Relaxed structures from a DFT study of the etch step (*Br)(*SbH)GaBr2 → the surface without it + GaBr3(g) (GaBr3 leaving; once the site has reacted with 3 HBr) on bare GaSb(110)

They can include metastable forms and reference structures, such as a clean host or a free molecule. Learned potentials proposed many of the starting structures, and made any amorphous part.

A slab (BrGa30HSb30), relaxed in r2SCAN+rVV10 with the first 24 atoms held:
62
Lattice="12.9496 0 0 0 12.209 0 0 0 22.5" pbc="T T F"
Sb 2.157 4.775 6.002
Sb 6.475 4.777 6
Sb 10.793 4.775 6.002
Sb 2.159 10.876 6
Sb 6.475 10.875 6
Sb 10.791 10.876 6
Ga 0 3.484 6.759
Ga 4.317 3.487 6.758
Ga 8.633 3.487 6.758
Ga 0 9.585 6.756
Ga 4.316 9.586 6.758
Ga 8.633 9.586 6.758
Sb 0 1.48 8.437
Sb 4.318 1.482 8.436
Sb 8.632 1.482 8.436
Ga 2.156 6.043 8.356
Ga 6.475 6.041 8.355
Ga 10.794 6.043 8.356
Sb 0 7.59 8.443
Sb 4.316 7.584 8.438
Sb 8.634 7.584 8.438
Ga 2.16 12.147 8.351
Ga 6.475 12.145 8.352
Ga 10.789 12.147 8.351
Ga 0.011 3.024 10.596
Ga 4.301 3.021 10.596
Ga 8.638 3.036 10.582
Sb 2.16 4.576 10.585
Sb 6.466 4.558 10.555
Sb 10.799 4.564 10.584
Ga 0.003 9.133 10.594
Ga 4.311 9.15 10.588
Ga 8.635 9.153 10.584
Sb 2.151 10.69 10.59
Sb 6.472 10.697 10.604
Sb 10.803 10.683 10.58
Sb 8.644 1.441 12.709
Ga 6.461 6.123 12.693
Sb 0.009 7.564 12.733
Sb 4.28 7.604 12.748
Sb 8.652 7.586 12.73
Sb 0.017 1.49 12.761
Sb 4.3 1.52 12.757
Ga 2.155 5.998 12.84
Ga 10.799 6.029 12.808
Ga 2.18 12.144 12.831
Ga 10.82 12.134 12.815
Ga 6.431 12.157 12.855
Ga 8.828 3.39 14.416
Ga 0.005 9.573 14.403
Ga 4.307 9.612 14.437
Ga 8.623 9.594 14.405
Ga 0.035 3.488 14.462
Sb 6.435 4.444 14.755
Ga 4.087 3.072 14.887
Sb 2.15 4.819 15.217
Sb 10.836 4.81 15.209
Sb 2.136 10.883 15.189
Sb 6.481 10.879 15.198
Sb 10.794 10.861 15.161
H 6.612 5.508 16.074
Br 4.302 1.717 16.796

A slab (BrGa30HSb30), relaxed in r2SCAN+rVV10 with the first 24 atoms held:
62
Lattice="12.9496 0 0 0 12.209 0 0 0 25" pbc="T T F"
Sb 2.157 4.775 6.002
Sb 6.475 4.777 6
Sb 10.793 4.775 6.002
Sb 2.159 10.876 6
Sb 6.475 10.875 6.001
Sb 10.791 10.876 6
Ga 0 3.484 6.759
Ga 4.317 3.487 6.758
Ga 8.633 3.487 6.758
Ga 0 9.585 6.756
Ga 4.316 9.586 6.758
Ga 8.633 9.586 6.758
Sb 0 1.48 8.437
Sb 4.318 1.482 8.436
Sb 8.632 1.482 8.436
Ga 2.156 6.043 8.356
Ga 6.475 6.041 8.355
Ga 10.794 6.043 8.356
Sb 0 7.59 8.443
Sb 4.316 7.584 8.438
Sb 8.634 7.584 8.438
Ga 2.16 12.147 8.351
Ga 6.475 12.145 8.352
Ga 10.789 12.147 8.351
Ga 0.011 3.023 10.596
Ga 4.301 3.021 10.596
Ga 8.638 3.035 10.582
Sb 2.16 4.576 10.585
Sb 6.466 4.558 10.556
Sb 10.799 4.564 10.584
Ga 0.003 9.132 10.594
Ga 4.311 9.149 10.589
Ga 8.635 9.152 10.586
Sb 2.151 10.689 10.589
Sb 6.472 10.697 10.604
Sb 10.803 10.682 10.579
Sb 8.644 1.441 12.709
Ga 6.459 6.121 12.694
Sb 0.008 7.564 12.734
Sb 4.279 7.603 12.749
Sb 8.651 7.585 12.732
Sb 0.016 1.49 12.762
Sb 4.299 1.519 12.757
Ga 2.154 5.997 12.84
Ga 10.798 6.029 12.807
Ga 2.179 12.144 12.829
Ga 10.82 12.133 12.815
Ga 6.43 12.157 12.855
Ga 8.83 3.388 14.418
Ga 0.004 9.573 14.404
Ga 4.307 9.61 14.437
Ga 8.621 9.594 14.405
Ga 0.036 3.488 14.463
Sb 6.436 4.442 14.756
Ga 4.087 3.071 14.886
Sb 2.151 4.82 15.217
Sb 10.837 4.81 15.209
Sb 2.137 10.882 15.187
Sb 6.479 10.879 15.197
Sb 10.793 10.86 15.161
H 6.609 5.508 16.074
Br 4.297 1.714 16.794

A slab (Br2Ga30H2Sb30), relaxed in r2SCAN+rVV10 with the first 24 atoms held:
64
Lattice="12.9496 0 0 0 12.209 0 0 0 25" pbc="T T F"
Sb 2.157 4.775 6.002
Sb 6.475 4.777 6
Sb 10.793 4.775 6.002
Sb 2.159 10.876 6
Sb 6.475 10.875 6.001
Sb 10.791 10.876 6
Ga 0 3.484 6.759
Ga 4.317 3.487 6.758
Ga 8.633 3.487 6.758
Ga 0 9.585 6.756
Ga 4.316 9.586 6.758
Ga 8.633 9.586 6.758
Sb 0 1.48 8.437
Sb 4.318 1.482 8.436
Sb 8.632 1.482 8.436
Ga 2.156 6.043 8.356
Ga 6.475 6.041 8.355
Ga 10.794 6.043 8.356
Sb 0 7.59 8.443
Sb 4.316 7.584 8.438
Sb 8.634 7.584 8.438
Ga 2.16 12.147 8.351
Ga 6.475 12.145 8.352
Ga 10.789 12.147 8.351
Sb 2.199 4.527 10.539
Sb 6.433 4.527 10.539
Ga 0.008 3.035 10.591
Ga 8.624 3.036 10.591
Sb 10.792 4.558 10.582
Ga 0.016 9.155 10.59
Ga 4.317 9.174 10.567
Ga 8.616 9.152 10.585
Sb 2.167 10.722 10.611
Sb 6.467 10.721 10.613
Sb 10.79 10.668 10.569
Ga 4.317 2.897 10.681
Sb 0.034 1.404 12.697
Sb 8.6 1.405 12.697
Ga 2.183 6.1 12.654
Ga 6.449 6.101 12.654
Sb 4.316 7.644 12.741
Sb 8.639 7.582 12.736
Sb 12.944 7.583 12.738
Ga 2.339 0.017 12.841
Ga 6.296 0.016 12.843
Ga 10.792 6.026 12.796
Ga 10.792 12.114 12.797
Sb 4.317 1.761 13.039
Ga 8.798 3.323 14.413
Ga 12.785 3.322 14.414
Ga 0.023 9.601 14.407
Ga 8.607 9.599 14.405
Ga 4.315 9.622 14.47
Sb 2.089 4.627 14.882
Sb 6.544 4.628 14.883
Sb 10.792 4.788 15.213
Sb 2.152 10.905 15.183
Sb 6.48 10.903 15.184
Sb 10.79 10.86 15.151
H 1.46 5.836 15.91
H 7.173 5.837 15.912
Ga 4.317 4.043 16.255
Br 4.316 1.879 17.061
Br 4.316 5.705 17.891

A slab (Br3Ga30H3Sb30), relaxed in r2SCAN+rVV10 with the first 24 atoms held:
66
Lattice="12.9496 0 0 0 12.209 0 0 0 25" pbc="T T F"
Sb 2.157 4.775 6.002
Sb 6.475 4.777 6
Sb 10.793 4.775 6.002
Sb 2.159 10.876 6
Sb 6.475 10.875 6.001
Sb 10.791 10.876 6
Ga 0 3.484 6.759
Ga 4.317 3.487 6.758
Ga 8.633 3.487 6.758
Ga 0 9.585 6.756
Ga 4.316 9.586 6.758
Ga 8.633 9.586 6.758
Sb 0 1.48 8.437
Sb 4.318 1.482 8.436
Sb 8.632 1.482 8.436
Ga 2.156 6.043 8.356
Ga 6.475 6.041 8.355
Ga 10.794 6.043 8.356
Sb 0 7.59 8.443
Sb 4.316 7.584 8.438
Sb 8.634 7.584 8.438
Ga 2.16 12.147 8.351
Ga 6.475 12.145 8.352
Ga 10.789 12.147 8.351
Ga 0.011 3.024 10.595
Ga 8.624 3.048 10.589
Sb 2.186 4.537 10.552
Sb 6.433 4.544 10.562
Sb 10.802 4.551 10.573
Ga 0.031 9.135 10.61
Ga 8.626 9.149 10.588
Ga 4.301 9.176 10.554
Sb 2.163 10.727 10.612
Sb 6.466 10.708 10.584
Sb 10.803 10.663 10.582
Ga 4.307 2.921 10.653
Ga 6.297 0.111 12.712
Sb 0.046 1.413 12.715
Sb 8.617 1.439 12.712
Ga 2.226 6.072 12.706
Ga 6.388 6.097 12.712
Sb 8.646 7.519 12.71
Sb 4.297 7.694 12.724
Ga 10.823 5.998 12.793
Sb 0.02 7.561 12.771
Ga 10.797 12.124 12.803
Ga 2.332 12.198 12.859
Sb 4.288 1.781 12.996
Ga 12.828 3.334 14.444
Ga 8.769 3.362 14.445
Ga 8.794 9.489 14.394
Ga 0.054 9.59 14.434
Sb 6.432 10.585 14.738
Ga 4.094 9.222 14.879
Sb 2.161 4.589 14.963
Sb 6.495 4.624 14.961
Sb 10.806 4.788 15.219
Sb 2.135 10.939 15.203
Sb 10.83 10.878 15.182
H 1.556 5.769 16.035
H 7.102 5.806 16.027
H 6.681 11.565 16.103
Ga 4.339 3.713 16.32
Br 4.438 1.4 16.612
Br 4.288 7.668 16.627
Br 4.309 4.637 18.435

A slab (Br3Ga30H3Sb30), relaxed in r2SCAN+rVV10 with the first 24 atoms held:
66
Lattice="12.9496 0 0 0 12.209 0 0 0 25" pbc="T T F"
Sb 2.157 4.775 6.002
Sb 6.475 4.777 6
Sb 10.793 4.775 6.002
Sb 2.159 10.876 6
Sb 6.475 10.875 6
Sb 10.791 10.876 6
Ga 0 3.484 6.759
Ga 4.317 3.487 6.758
Ga 8.633 3.487 6.758
Ga 0 9.585 6.756
Ga 4.316 9.586 6.758
Ga 8.633 9.586 6.758
Sb 0 1.48 8.437
Sb 4.318 1.482 8.436
Sb 8.632 1.482 8.436
Ga 2.156 6.043 8.356
Ga 6.475 6.041 8.355
Ga 10.794 6.043 8.356
Sb 0 7.59 8.443
Sb 4.316 7.584 8.438
Sb 8.634 7.584 8.438
Ga 2.16 12.147 8.351
Ga 6.475 12.145 8.352
Ga 10.789 12.147 8.351
Sb 2.196 4.513 10.536
Sb 6.458 4.532 10.548
Ga 4.343 9.194 10.546
Ga 8.622 3.004 10.602
Ga 12.93 3.031 10.601
Sb 10.771 4.557 10.581
Ga 8.612 9.145 10.59
Ga 12.941 9.154 10.59
Sb 2.159 10.698 10.582
Sb 6.481 10.738 10.614
Sb 10.773 10.681 10.589
Ga 4.34 2.91 10.676
Ga 2.267 6.125 12.623
Ga 2.277 0.147 12.669
Sb 12.922 1.484 12.741
Sb 12.936 7.5 12.697
Sb 4.442 7.59 12.665
Sb 8.649 7.567 12.725
Ga 6.306 0.058 12.823
Sb 8.585 1.477 12.779
Ga 6.541 5.95 12.781
Ga 10.76 5.954 12.846
Ga 10.77 12.154 12.806
Sb 4.301 1.78 13.045
Ga 12.74 9.442 14.403
Ga 4.556 9.486 14.436
Ga 8.619 9.565 14.406
Ga 8.58 3.497 14.456
Ga 12.739 3.252 14.672
Sb 2.162 10.573 14.709
Sb 2.017 4.673 14.858
Sb 6.281 4.585 15.051
Sb 10.7 4.779 15.238
Sb 6.534 10.942 15.204
Sb 10.752 10.891 15.199
H 7.128 5.863 15.848
H 1.381 5.904 15.862
H 2.142 11.521 16.111
Br 0.452 1.93 16.788
Br 4.252 1.414 16.852
Ga 2.687 3.11 16.896
Br 2.723 4.353 18.826
